DFT results

(111)-oriented Mg3MnNi2 surface (space group #227) by r²SCAN -> adsorption energy of COOH by r2SCAN -1.76 eV
L12 Cu3Au (space group Pm-3m), (111) surface by r²SCAN -> adsorption energy of COOH by r2SCAN -0.59 eV, adsorption energy of HCOO by r2SCAN -1.41 eV, adsorption energy of COOH less that of HCOO by r2SCAN 0.821 eV
(110)-oriented Ti3BiTe surface (space group #129), slab: large by r²SCAN -> adsorption energy of COOH by r2SCAN -2.72 eV, adsorption energy of HCOO by r2SCAN -3.55 eV, adsorption energy of COOH less that of HCOO by r2SCAN 0.831 eV
BaAu5Sn2 (space group Immm), (103) surface by r²SCAN -> adsorption energy of COOH by r2SCAN -1.25 eV, adsorption energy of HCOO by r2SCAN -1.91 eV, adsorption energy of COOH less that of HCOO by r2SCAN 0.658 eV
(001)-oriented Ce2MgNi2 surface (space group #127) by r²SCAN -> adsorption energy of COOH by r2SCAN -2.36 eV, adsorption energy of HCOO by r2SCAN -3.96 eV, adsorption energy of COOH less that of HCOO by r2SCAN 1.597 eV
(10-10)-oriented La2Au6Sn surface (space group #164) by r²SCAN -> adsorption energy of COOH by r2SCAN -1.16 eV, adsorption energy of HCOO by r2SCAN -2.29 eV, adsorption energy of COOH less that of HCOO by r2SCAN 1.131 eV
Rb2Au12Sn7 (space group #147) by r²SCAN (remark: −0.66 eV on another face) -> adsorption energy of COOH by r2SCAN -0.96 eV
(0001)-oriented Ni5O8 surface (space group #166), slab: large by r²SCAN -> adsorption energy of COOH by r2SCAN -3.01 eV, adsorption energy of HCOO by r2SCAN -2.40 eV, adsorption energy of COOH less that of HCOO by r2SCAN -0.607 eV